[RPBE//r2SCAN+rVV10] H-passivated Si(100)-(2×1), each dimer atom bonded to one H, reaction Si-H* + HfCl4 → Si-HfCl3* + HCl (ligand exchange on a hydrogen-ended surface), 1.18 nm² supercell (remark: not checked against measurements): adsorption energy of the reactant before it reacts (negative values mean binding) = 0.52 eV, energy change on going from the separated reactants to the separated products = 1.80 eV, E_rxn with the gaseous product still adsorbed, relative to the separated reactants = 2.02 eV, energy required to desorb the gaseous product = -0.22 eV